Computed values

[r²SCAN+rVV10] adsorbed aluminum cluster of 4 atoms on clean TaC(100), minimum-energy piled-up or vertical arrangement: shortest Al-Al internuclear distance in the cluster = 2.56 Å, min. distance to a surface carbon atom = 2.00 Å, Bader net charge on the supported cluster (positive = electron-deficient) = 1.89 e, net Hirshfeld spin moment of the cluster = 0.0 Bohr magnetons, adhesion energy from a single-point free-cluster reference at the supported geometry (positive if bound) = 8.32 eV